First-principles data

## NH2 on the Ge(100)-(2×1):Cl surface, one Cl on every dimer atom, intact molecule, surface coverage 0.78 nm^-2
r2SCAN+rVV10 results
remark: at best metastable, as a reacted form is lower in r2SCAN+rVV10; a bond of the surface opens
shortest interfacial N-Ge bond, adsorbate N to substrate Ge: 1.83 Å
largest-magnitude change in N-H bond length on adsorption (signed): -0.008 Å